Computed values

formula, symmetry, case, theory, remark, result
a-SiO2 surface at a coverage of 4.1 OH/nm², -, "band of the antisymmetric C-H stretch of CH3 bonded to O (4 modes per cell) at the reacting site after the step O-H* + SiPh(OMe)3 → O-SiPh(OMe)2* + MeOH, A_cell = 1.5 nm²", r2SCAN+rVV10, "not checked against measurements; one small patch, and a learned potential made the glass; the product may have lower forms", "infrared intensity (per cell, field normal to the surface) 28 km/mol"
amorphous phase of InGaZnO4 (270 K/ps quench), -, "O atom (bonded to 1 In, 1 Ga and 1 Zn; 3.07 Å from the defect) at interstitial H (charge -1; as H on metal; nearest metals Zn at 1.6 Å, Zn at 1.8 Å, In at 2.7 Å, Zn at 3.2 Å and Zn at 3.6 Å)", HSE06 on r2SCAN geometries, such values missed their lab check; a learned potential made the glass; the structure isn't a minimum in HSE06; usually not the lowest form at this charge, quadrupole coupling C_Q of ¹⁷O 4.48 MHz
pristine Si(001)(2×1), -, "band of the Si-H stretch of SiH bonded to Ge and two Si (one mode per cell) at the reacting site after the step Si2H6(g) → Si2H5* + H* (at the two atoms of one dimer (bare Si and bare Ge)), A_cell = 2.4 nm²", PBEsol, the product may have lower forms, mean length of the stretching bonds 1.508 Å
the gas-phase dissociative electron attachment e⁻ + GeCl(NH2) → Ge(NH2) + Cl⁻, -, -, B2GP-PLYP-D3(BJ)//ωB97X-D3(BJ), not checked against measurements, thermochemical threshold energy at 0 K 0.64 eV
Al(N(CH3)2)3/IrAl(110) (Al/Ir-terminated), -, -, RPBE//rev-vdW-DF2, the same calculation in rev-vdW-DF2 missed its lab check on binding energies, harmonic free energy of adsorption at 10 Pa (200 °C) 0.42 eV; harmonic free energy of adsorption at 10 Pa (300 °C) 0.73 eV; harmonic free energy of adsorption at 10 Pa (400 °C) 1.03 eV
3C-SiC, F-43m, "vacancy-nitrogen pair (V_{Si}–N_{C}), 3C polytype, charge 0, spin 3/2, about C3v symmetry, nucleus: C with 4 Si at 1.88 to 1.90 Å, 2.91 Å from the atom with the most spin, mean of 6 alike", HSE06, a state with opposed spins is lower; not HSE06's ground state, isotropic ¹³C hyperfine coupling a 6.11 MHz; axial ¹³C hyperfine coupling b (A∥ = a + 2b) 1.51 MHz; net spin on the atom (in its Voronoi cell) 0.040 electrons; net s spin on the atom (in its PAW sphere) 0.003 electrons; net p spin on the atom (in its PAW sphere) 0.022 electrons
substitutional S at the Ni site 0.7 Å below the Si-terminated NiSi2(111) surface, -, off-site relaxation of S, rev-vdW-DF2, this method missed its lab check on pure metals, "substitution energy (S taken from gaseous H2S minus H2, Ni returned to ferromagnetic solid Ni) 0.72 eV; segregation energy (from the like site 3.8 Å deep, negative if this site is favored) -2.92 eV"
"TiSi2(001) (C54, bare) vs. SiO2 (amorphous, 4.1 OH/nm²)", -, "initial uptake of MoCl5 after the inhibitor pyridine (100 Pa; a layer with a one-molecule gap in each cell wherever it stays), precursor partial pressure 10 Pa", transition-state theory on rev-vdW-DF2//r2SCAN+rVV10 (no better than guessing on published processes), "this method missed its lab check on sticking probabilities; first steps on ideal surfaces, not a film's selectivity; one patch of a glass that a learned potential made; the slab has a lower form; this approach missed its lab check on selectivity; uptake on SiO2 may be too low; uptake on TiSi2(001) is rough", log10 of the uptake rate on TiSi2(001) over that on SiO2 (250 °C) 2.0; log10 of the uptake rate on TiSi2(001) over that on SiO2 (400 °C) 2.5; log10 of the uptake rate on TiSi2(001) over that on SiO2 (550 °C) 2.8
neutral K atom interacting with a neutral As atom in vacuum, -, "ΔE = E_pair − ΣE_atom, lowest electronic state identified", scalar-relativistic CCSD(T), not checked against measurements, interaction energy (1.5 Å apart) 15.37 eV; interaction energy (1.6 Å apart) 10.65 eV; interaction energy (1.8 Å apart) 5.312 eV; interaction energy (2 Å apart) 2.728 eV; interaction energy (2.2 Å apart) 1.262 eV; interaction energy (2.4 Å apart) 0.111 eV
InP, F-43m, "ISF lying in the (111) plane, periodic images 48 Å apart", HSE06 on r2SCAN geometries, a shift away from the gap comes only from the repetition, calculated band gap narrowing -0.004 eV; valence band edge relative to the perfect crystal's 0.008 eV; conduction band edge relative to the perfect crystal's 0.013 eV
CHC(ads) on CH3C-precovered Rh(111) with a CH3C areal density of 4.0 × 10^14 cm⁻², -, lateral cell area: 1.01 nm², rev-vdW-DF2, this method missed its lab check on clean surfaces, formation energy (against CH4(g) and H2(g)) 2.61 eV; change in adsorption energy from the clean surface (positive if weaker) 0.17 eV
gas-phase dissociative electron attachment e⁻ + 4-ClC6H4NH2 → C6H5ClN⁻ (SMILES [NH]c1ccc(Cl)cc1) + H, -, parent molecule: 4-chloroaniline, r2SCAN-D4//ωB97X-D3(BJ), not checked against measurements, thermochemical threshold energy at 0 K 1.94 eV